Simulation summary

Calculations on the band of the Si-O stretch of OH bonded to Si (mixed with the motion of the slab's own bonds; 3 modes per cell) at the reacting site after the step O-H* + HfBr4 → O-HfBr3* + HBr on low-cristobalite SiO2(101) (single-silanol coverage: 4.9 nm⁻²) (A_cell = 1.6 nm²) with r2SCAN+rVV10 (remark: the product may have lower forms) yield an average bond length for the stretching mode of 1.622 Å, an axial component of the bond's Cartesian interatomic force constant of 27.5 eV/Å² and a relative weight of the specified vibration in the band of 72 %.